Calculated properties

C₃H₃N₃Cl₄ in C2, #5
functional: r2SCAN+D4
volume: 16 Å³ per atom

MgRhSi in P4/nmm, #129
functional: DFT-r2SCAN
energy of formation: -0.7 eV per atom

silicon diarsenide in P4̄2₁m, #113
functional: r2SCAN+rVV10
net moment: 0.0 μB per atom

LaZrBO5 in C2/c
functional: DFT-PBE
energy of formation: -3.0 eV per atom

Mn₄Fe₂BeSi₂ in Amm2, #38
functional: DFT-PBE
net moment: 1.0 μB per atom

Cs3AlO3 in C2/m
functional: G0W0 with the Bethe-Salpeter equation (from r2SCAN)
remark: estimated for the indirect exciton, with the direct one at 4.58 eV
theoretical optical gap by G0W0 and the Bethe-Salpeter equation: 4.44 eV

Ba₂ThHfO₆ in C2/m, #12
functional: DFT-r2SCAN
density: 7.91 g/cm³
energy above competing phases: 37 meV/atom
cohesive energy: 6.96 eV/atom

Cs₃PdPb₅Te in P2₁/m, #11
functional: r2SCAN+rVV10
net moment: 0.0 μB per atom

Cr3PtN in P-4m2
functional: r2SCAN+rVV10
density: 9.92 g/cm³
energy above competing phases: 28 meV/atom
cohesive energy: 4.97 eV/atom
states at Fermi level: 0.74 per eV per atom

NaOH·3H2O in Cm
functional: r2SCAN+rVV10
volume: 7 Å³ per atom

GdAuPb in F4̄3m, #216
functional: DFT-PBE
density: 11.32 g/cm³
energy above competing phases: -37 meV/atom
cohesive energy: 3.92 eV/atom
states at Fermi level: 0.11 per eV per atom

CrVSiO₅ in C2/c, #15
functional: r2SCAN+U
largest atomic moment: 2.41 μB
magnetisation: 0.00 T
lead of parallel spins over the best other order: -107 meV per magnetic atom

LiMgAlF₆ in P312, #149, start: r²SCAN
functional: GW (G₀W₀@r2SCAN)
theoretical band gap: 13.4 eV

MnCo4Al3 in Im-3m
functional: r2SCAN+rVV10
largest atomic moment: 3.04 μB
magnetisation: 0.55 T
size of the spin polarisation at Fermi level: 28 %
lead of parallel spins over the best other order: 36 meV per magnetic atom

Pd₂Sn₃Sb in P4̄m2, #115
functional: DFT-r2SCAN
theoretical band gap: 0.0 eV

TiTa₂C₃ in P6₃/mmc, #194
functional: DFT-r2SCAN
net moment: 0.0 μB per atom